fcc Cu(0 0 1) surface, 5.4 Å film
functional: DFT-PBEsol
mean nearest-neighbour distance: 2.500 Å
distance between the top and bottom atomic planes of the slab: 3.492 Å
shortest interatomic distance: 2.500 Å

tetragonal AlIn2Sb3(1 0 0) surface (I-4m2), 4.6 Å film
functional: DFT-PBE
mean nearest-neighbour distance: 2.748 Å
distance between the top and bottom atomic planes of the slab: 3.389 Å
shortest interatomic distance: 2.647 Å

rhombohedral Sb3ScSeTe2(11-20) surface (R3m), 4.2 Å film
functional: DFT-PBE
mean nearest-neighbour distance: 2.734 Å
distance between the top and bottom atomic planes of the slab: 4.728 Å
shortest interatomic distance: 2.618 Å

Pt2SnSi (Pmn21), (100) surface, 7.2 Å film
functional: DFT-PBEsol
mean nearest-neighbour distance: 2.433 Å
distance between the top and bottom atomic planes of the slab: 5.692 Å
shortest interatomic distance: 2.320 Å

wurtzite CdTe (P63mc), (10-10) surface, 8.1 Å film
functional: DFT-PBE
mean nearest-neighbour distance: 2.783 Å
distance between the top and bottom atomic planes of the slab: 5.943 Å
shortest interatomic distance: 2.737 Å

monoclinic ordered Hf0.5Zr0.5O2(0 1 0) surface (Pc), 15.2 Å film
functional: DFT-PBE
mean nearest-neighbour distance: 2.072 Å
distance between the top and bottom atomic planes of the slab: 14.45 Å
shortest interatomic distance: 1.961 Å

AlAs, (11-20)-cut slab, about 9 Å thick, with N for the outermost As
functional: DFT-PBEsol
mean nearest-neighbour distance: 2.205 Å
thickness d from the bottommost to the topmost atom: 8.527 Å
shortest interatomic distance between a substituted site and the remainder of the film: 1.766 Å

tetragonal CdGeSrTe4(1 0 0) surface (P-42m), 12.6 Å film
functional: DFT-PBE
mean nearest-neighbour distance: 2.784 Å
distance between the top and bottom atomic planes of the slab: 11.54 Å
shortest interatomic distance: 2.619 Å